## monoclinic SiHF3 (C2/m, no. 12)
r²SCAN+D4 results
net spin moment: 0.0 μB/atom

## monoclinic AcNiF7 (P21, no. 4)
r²SCAN results
calculated density: 5.31 g cm⁻³
decomposition energy (negative if stable): -62 meV atom⁻¹
cohesive energy: 4.56 eV per atom

## cubic BaI2 (Fm-3m, no. 225)
GGA-PBE results
theoretical band gap E_g: 3.6 eV

## orthorhombic CsCuO2 (Cmcm, no. 63)
r²SCAN results
calculated density: 4.33 g cm⁻³
decomposition energy (negative if stable): -82 meV atom⁻¹
cohesive energy: 3.71 eV per atom